{"formula": "NbPdAl2", "sg": "P4/mmm, tetragonal", "xc": "r²SCAN", "mean interband ε2 from 800 to 2500 nm": 32}
{"formula": "Sc3PTe2", "sg": "C2/c, monoclinic", "xc": "r²SCAN", "mean interband ε2 from 800 to 2500 nm": 13}
{"formula": "SrCu2GaSi", "sg": "Imm2, orthorhombic", "xc": "r²SCAN", "mean interband ε2 from 800 to 2500 nm": 20}
{"formula": "PdAu4Sn", "sg": "C2/m", "xc": "r²SCAN", "mean interband ε2 from 800 to 2500 nm": 46}
{"formula": "CuPdSe4", "sg": "P2/c, monoclinic", "xc": "r²SCAN", "mean interband ε2 from 800 to 2500 nm": 15}
{"formula": "Sr2TaNbO6", "sg": "Fm-3m, cubic", "xc": "r²SCAN", "mean interband ε2 from 800 to 2500 nm": 0.17}
{"formula": "La3Ir4Si4", "sg": "Immm", "xc": "r²SCAN", "mean interband ε2 from 800 to 2500 nm": 34}
{"formula": "HfNb2Re3", "sg": "P4/mmm, tetragonal", "xc": "r²SCAN", "mean interband ε2 from 800 to 2500 nm": 22}